{"compound": "H at the 70° (10 -6 -4 1)/(8 -6 -2 -9) asymmetric GB in hcp Ru", "system": "lowest-energy structure located, 3.97 solutes per nm²", "method": "PBEsol + Landauer transport", "remark": "the same calculation in r2SCAN missed its lab check on pure metals' clean boundaries", "RA_doped − RA_clean [fΩ m²]": 0, "RA [fΩ m²]": 0.762, "mean probability of electron backscattering into the (10 -6 -4 1) grain for incidence from that grain [%]": 51.6, "mean probability of electron backscattering into the (8 -6 -2 -9) grain for incidence from that grain [%]": 57.4, "Landauer–Büttiker conductance per unit area [×10¹⁵ S/m²]": 0.7147}
{"compound": "IGZO (InGaZnO4)", "space_group": "P2/m, monoclinic", "system": "vanadium atom occupying a Ga lattice site, cation-ordered phase, lowest-total-energy configuration at each defect charge", "method": "DD-r2SCAN", "remark": "not checked against measurements", "relaxation volume of the defect with charge +1, electron chemical potential at the VBM [Å3]": 2.7, "charge-state +1 relaxation volume, Fermi level pinned to the conduction band edge [Å3]": 6.4}
{"compound": "initially bare Ge(100), with buckled dimers (p(2×2)), after adsorbing 6.3 F per nm²", "system": "removal of one surface atom as GeF4(g), 1.28 nm² cell", "method": "HSE06//r2SCAN+rVV10", "remark": "not checked against measurements; an upper bound", "lowest-energy removal cost among the sites examined, any ligands taken off the surface [eV]": 3.36}
{"compound": "3C-SiC (F-43m) with Sb on 3.12% of the C sites (1.5×10²¹ cm⁻³)", "system": "periodic array of neutral dopants, at the undoped r2SCAN lattice, no spin-orbit coupling", "method": "DFT (r2SCAN)", "remark": "the same calculation in HSE06 missed its lab check", "optical effective mass of electrons m*_opt [m0]": 0.368, "unscreened plasma frequency [eV]": 2.38}
{"compound": "reaction Al(acac)(CH3)* → Al(CH3)* + acac* on Mo(321)", "system": "acac: acetylacetonate", "method": "rev-vdW-DF2", "remark": "this method missed its lab check", "barrier height from the adsorbed reactant to the transition state [eV]": 1.06}
{"compound": "non-crystalline SiO2 with free OH at an areal density of 1.4 nm⁻²", "system": "etch step (*O)SiF3 + HF(g) → *OH + SiF4(g) (HF breaking the last Si-O back bond, with a neighbouring group of the surface as the proton's relay; once the site has reacted with 2 HF), Si site with initial Si-F bond lengths of 1.56, 1.57 and 1.58 Å and Si-O of 1.59 Å, cleavage of the 1.59 Å bond, 1.45 nm² surface cell", "method": "r2SCAN+rVV10", "remark": "one patch of a glass that a learned potential made; one site of one small amorphous model; the surface is metastable, as it has a lower form", "change in zero-point energy from the adsorbed reactant to the transition state [eV]": -0.07, "zero-point correction to the barrier measured from the separated reactants [eV]": 0.02, "ΔZPE_ads (before reaction) [eV]": 0.09, "ZPE correction to the reaction energy (separated reactants → separated products) [eV]": 0.06}
{"compound": "Si(100)(2×1) with 0.5 ML OH and 0.5 ML H paired on each dimer, with OH confined to one side of the row", "system": "Si atom (in SiH3; bonded to 3 H, and to O of the surface) of reacted Si2H6 (split into SiH3 (on Si) and H4OSi (with OH from the slab, with no bond to the surface)), adsorbed at an areal density of 0.85/nm²", "method": "r2SCAN ΔSCF on r2SCAN+rVV10 geometries", "remark": "its lab check passed, but had no case like this; other products may be lower", "Si 2p3/2 XPS binding energy referred to the vacuum level of the surface before adsorption and calibrated to a single measured peak [eV]": 105.80, "Si 2p3/2 binding energy shift relative to the substrate peak [eV]": 2.23, "Si 2p3/2 CLS in the initial-state approximation, relative to the substrate peak [eV]": 0.03, "final-state component of the Si 2p3/2 CLS (referenced to the substrate line) [eV]": 2.20}
{"compound": "amorphous multicomponent oxide with In, Ga and Zn cations in a mole ratio of 1:1:2", "system": "Zn atom (bonded to 4 O; 3.29 Å from the defect) at interstitial H (charge +1; as a hydroxyl; nearest metals Zn at 2.3 Å, In at 2.6 Å, In at 2.8 Å, Ga at 2.8 Å and Zn at 3.3 Å)", "method": "HSE06 on r2SCAN geometries", "remark": "such values missed their lab check; a learned potential made the glass", "⁶⁷Zn C_Q [MHz]": 21.0}
{"compound": "silver antimony telluride (AgSbTe2)", "space_group": "P4/mmm, tetragonal", "system": "at the r2SCAN equilibrium geometry", "method": "DFT (PBEsol)", "remark": "without dispersion, so weakly bound layers or chains may lie too far apart; the lattice has imaginary phonons at 295 K in one or more functionals", "⟨vF⟩ [×10⁵ m/s]": 8.69}
{"compound": "clean Mo(110) vs. β-Si3N4(0001) bearing 6.0 OH/nm² and 6.0 NH/nm²", "system": "initial uptake of MoO2Cl2 after the inhibitor (dimethylamino)trimethylsilane (100 Pa; a full layer wherever it stays), at 10 Pa precursor", "method": "transition-state theory on r2SCAN+rVV10 (no better than guessing on published processes)", "remark": "this method missed its lab check on sticking probabilities; first steps on ideal surfaces, not a film's selectivity; the slab has a lower form; this approach missed its lab check on selectivity; uptake on Mo(110) may be too high; uptake on hydroxylated Si3N4 is rough", "decades of uptake selectivity, Mo(110) over hydroxylated Si3N4, at 250 °C": 11.9, "decades of uptake selectivity, Mo(110) over hydroxylated Si3N4, at 400 °C": 10.2, "decades of uptake selectivity, Mo(110) over hydroxylated Si3N4, at 550 °C": 9.1}
{"compound": "tellurium atom replacing tungsten in a free-standing 2H-WTe2 monolayer", "method": "rev-vdW-DF2", "remark": "not checked against measurements", "formation energy when neutral (from solid Te and bcc W) [eV]": 3.26}
{"compound": "polar orthorhombic (Pca21) Hf0.25Zr0.75O2 with Sc on 6.25% of the cation sites and compensating vacancies on 1.56% of the O sites", "system": "stress-free, one quasi-random Zr23Hf7Sc2O63 cell, single domain, axis 1 the long one and 3 along the polarization as counted from fluorite", "method": "DFT (r2SCAN)", "remark": "not checked against measurements", "elastic stiffness C44 [GPa]": 82, "elastic stiffness C55 [GPa]": 78, "elastic stiffness C66 [GPa]": 114}
{"compound": "rhodium aluminide (RhAl)", "space_group": "Pm-3m, cubic", "system": "unsupported nanowire of diameter 1.16 nm with its axis along [100], made, modeled as a periodic Al12Rh12 cell of 24 atoms", "method": "PBEsol + non-self-consistent spin-orbit coupling on rescaled r2SCAN geometries", "N(EF) [states/(eV atom)]": 0.400}
{"compound": "bare Cu2O(111)", "system": "ordered monolayer of the carboxylic acid C13H10O2 (R-COOH → RCOO* + H*, R = biphenyl-4-yl, H* on a surface anion), 4.84 molecules per nm², 3 per cell", "method": "rev-vdW-DF2", "remark": "this kind of calculation missed its lab check; a non-stoichiometric surface may be more stable; not every molecule is bonded to the surface; protons moved, so the layer isn't quite the equation's product; includes a rearrangement of the surface", "adlayer thickness from the outermost atom of the uncoated surface to that of the adsorbates, disregarding hydrogen [Å]": 10.8}
{"compound": "antipolar orthorhombic Pbca ZrO2 with a gadolinium cation fraction of 6.25% and a compensating oxygen-vacancy concentration of 1.56% of O sites", "system": "polar-phase (001) in-plane lattice, ε∥ = +3%, this phase in its lowest-energy epitaxial orientation, single quasirandom Zr30Gd2O63 supercell", "method": "HSE06 on r2SCAN+rVV10 geometries", "remark": "not checked against measurements; 4f levels left out", "calculated bandgap (counting any defect levels) [eV]": 4.96}
{"compound": "gallium phosphide (GaP)", "space_group": "F-43m, cubic", "system": "CTB on (111), rotation twin, stretched 3% perpendicular to the twin plane, work against the corresponding constant stress counted", "method": "PBEsol on r2SCAN geometries", "remark": "not checked against measurements", "planar fault energy [mJ/m²]": 10.7}